Hf(NEtMe)4 adsorbed on bare Pd(111) (coverage 0.61 per nm², intact) was studied in vdW-DF2, where its shortest bond from adsorbate Hf to surface Pd equals 2.97 Å.